Crystal; Space group; System; Functional; Remark; Result
Mn5Pt3Ni4; Pm; -; DFT-PBEsol; not the ground state; average distance d_avg from Mn to the 12 nearest atoms 2.619 angstrom
orthorhombic TiNbMo2(010) slab; #44; 6.6 Å film; DFT (LDA); -; work function Φ 4.41 eV